{"compound": "alpha-gallium mononitride", "system": "Li substitutional on Ga paired with an O substitutional on N, charge -1, atom: Li with 3 N at 2.00 to 2.01 Å and 1 O at 2.12 Å, part of the defect", "method": "HSE06 ΔSCF on r²SCAN geometries", "remark": "such values missed their lab check, which had only other elements", "core-level Li 1s binding-energy shift (relative to Li on Ga's site at charge -2) [eV]": 0.96}